{"formula": "CNOF5", "sg": "P1", "xc": "the Bethe-Salpeter equation for an X-ray absorption spectrum (on r2SCAN's bands)", "N K-edge XANES first-peak cross section (BSE) [Mb]": 8.16}
{"formula": "Ag9Si2O8(NO3)", "sg": "P1, #1", "xc": "the Bethe-Salpeter equation for an X-ray absorption spectrum (on r2SCAN's bands)", "N K-edge XANES first-peak cross section (BSE) [Mb]": 6.78}